crystal & case & method & remark & result \\
\hline
gaseous Rh(CNMe) & name: (methyl isocyanide)rhodium & PBE0-D3(BJ)//ωB97X-D3(BJ) & not checked against measurements & vertical ionization energy 6.55 eV; adiabatic ionization energy 6.51 eV; vertical electron affinity 0.23 eV; adiabatic electron affinity 0.72 eV; anion vertical detachment energy 1.03 eV \\
gaseous SiF3(OiPr) & name: trifluoro(isopropoxy)silane & r²SCAN-D4//ωB97X-D3(BJ) & not checked against measurements & vertical ionization energy 10.98 eV; adiabatic ionization energy 10.10 eV \\
gaseous VO(OH)3 & name: trihydroxooxovanadium & PBE0-D3(BJ)//ωB97X-D3(BJ) & not checked against measurements & vertical ionization energy 11.22 eV; adiabatic ionization energy 10.96 eV; vertical electron affinity 0.52 eV; adiabatic electron affinity 1.49 eV; anion vertical detachment energy 2.60 eV \\
gaseous Sb(CF3) & name: (trifluoromethyl)antimony & ωB97M-V//ωB97X-D3(BJ) & not checked against measurements & vertical ionization energy 9.00 eV; adiabatic ionization energy 8.98 eV; vertical electron affinity 1.77 eV; adiabatic electron affinity 1.87 eV; anion vertical detachment energy 1.93 eV \\